Calculated properties

crystal  space group  method  result  experiment
BaO2  Pnnm  DFT-r2SCAN  formation energy from the elements -2.02 eV per atom  BaO2 (I4/mmm): formation enthalpy = -634 kJ/mol (298 K)
Li2BaY2ZrTe5  P3m1  DFT-r2SCAN  V/N 29.1 Å^3/atom  -